Simulation summary

Within r2SCAN linear response, mean field, KCoO2 in I-42d (transition: Néel) is found to have a mean-field Néel temperature T_N from linear-response theory of 1260 K.